Within PBEsol, the (100) surface of NbPd2 (I4/mmm) (10.0 Å film) is found to have a density of states within about 0.2 eV of the Fermi level of 1.186 states/eV per atom. A neutral Al antisite on the Mn site in Al8Mn4Sc (I4/mmm) (26-atom cell, from the pure elements) was studied in TM (remark: doubtful: it includes the strain energy of another functional's geometry), where its formation energy equals 0.38 eV. Within PBEsol, ordered Ge0.75Si0.25(110) (I-42d) (15.9 Å film, hydrogen-capped) is found to have an electron affinity of 3.55 eV. Ba incorporated on the La sublattice in La2O4Sr (Fd-3m) (1 in 8) was studied in HSE06, where its calculated widest gap near the Fermi level equals 4.298 eV, its net spin moment of the cell equals 1 μB and its largest spin moment on one atom equals 0.259 μB. The (110) surface of HgSb2 (I41/amd) (10.3 Å film) was studied in LDA (remark: doubtful: it includes the strain energy of another functional's geometry), where its surface energy equals 0.63 J/m². The neutral Mg vacancy in MgO6Pd3 (Cmmm) (40-atom cell) was studied in SOGGA (remark: doubtful: the moment doesn't fit the electron count, so bands are partly filled on this k-mesh), where its net spin moment of the cell equals 1.014 μB and its largest spin moment on one atom equals 0.096 μB. BiCoLa4Sb (Amm2) was studied in HISS+SOC, where its density of states within about 0.4 eV of the Fermi level equals 0.518 states/eV per atom and its energy of mixing from La4CoBi2 and La4CoSb2 in the Cmmm structure equals 0.736 meV/atom. Within HSE06, SiTa2(100) (I4/mcm) (9.2 Å film) is found to have a calculated band gap of 0.00 eV. Experimentally, bulk SiTa2 (I4/mcm) has a band gap of 0 eV (metallic, no gap). Within MS0, the neutral vanadium vacancy (next to 4 Ru and 4 V) in RuV3 (Fm-3m) (32-atom cell) is found to have a density of states within about 0.4 eV of the Fermi level of 0.806 states/eV per atom. Ge substituting for As (site 2 of 6) in InAl2As3 (P3m1) (1 in 24) was studied in HSE06 (remark: doubtful), where its net spin moment of the cell equals 0.000 μB and its largest spin moment on one atom equals 0.000 μB. Within HSE06, Hf2RhRu(110) (P4/mmm) (4.5 Å film) (remark: doubtful: it includes the strain energy of another functional's geometry) is found to have a surface energy of 1.92 J/m². The neutral Zn vacancy (next to 4 Se) in Cd3Se4TeZn2 (R3m) (40-atom cell) was studied in LDA (remark: doubtful: the moment doesn't fit the electron count, so bands are partly filled on this k-mesh), where its net spin moment of the cell equals 0.685 μB and its largest spin moment on one atom equals 0.107 μB. Sr6SiGeO2 (Pmn21) was studied in MACE-MPA-0 (machine-learned potential), where its formation energy equals -1.43 eV per atom. The neutral Fe vacancy in Fe2Ni9Ta (P4/mmm) (48-atom cell, from the pure elements) was studied in r²SCAN+rVV10, where its formation energy equals 1.77 eV. Within r2SCAN, Cu substituting for Ag in Ba4Rh2Ag (I-42d) (1 in 4) is found to have a lattice constant a of 9.816 Å, a lattice constant c of 9.481 Å, a mean distance from the doped site to its 8 nearest neighbours of 3.420 Å and a change in volume per atom of -0.770 %. Au3Mg2Y3Zn (Amm2) was studied in HSE06 (remark: doubtful: it includes the strain energy of another functional's geometry), where its formation energy equals -0.73 eV per atom.